At the GGA-PBEsol level, a single Co adatom at a B step (with a triangular microfacet) of Ti(0001) (remark: the same calculation in r2SCAN+rVV10 missed its lab check on barriers; the program warned about an electronic state) shows a barrier for descending the step by exchange, from its upper edge of 0.243 eV and a Ehrlich-Schwoebel barrier by exchange (descent saddle less terrace saddle) of 0.038 eV.